Simulation summary

Calculations on Sb on Sn's site next to Zn on Sn's site in rutile SnO2 (space group P42/mnm) (charge 0, spin 1/2, about Cs symmetry, nucleus: Sb with 6 O at 1.94 to 2.03 Å, part of the defect, 4.99 Å from the atom with the most spin) with HSE (remark: the isotropic part lacks core polarization) yield an antimony-121 hyperfine interaction tensor eigenvalue of least magnitude of 0.15 MHz, an antimony-121 hyperfine interaction tensor eigenvalue of second-largest magnitude of 0.20 MHz and a largest-magnitude principal component of A(¹²¹Sb) of 0.63 MHz.